Computed values

- Sc2BiO (P4/nmm), (001) surface: r²SCAN vacuum work function 3.2 eV